Simulation summary

amorphous InGaZnO4 of low density (5.53 g/cm³), O atom (bonded to 1 Ga and 2 Zn; to 1 Ga and 3 Zn without the defect; 3.40 Å from the defect) at interstitial H (charge +1; as a hydroxyl; nearest metals Zn at 2.4 Å, Zn at 2.4 Å, Zn at 2.4 Å, Ga at 2.4 Å and In at 2.7 Å) by DFT (r2SCAN) (remark: not checked against measurements; a learned potential made the glass; without the cell's charged background, about 0.2 eV higher per unit of positive charge; with the core hole its sign may differ) -> initial-state chemical shift of the O 1s binding energy from its mean in the defect-free film -0.68 eV, initial-state O 1s core-level shift (CLS) from the same atom's binding energy in the pristine structure 0.04 eV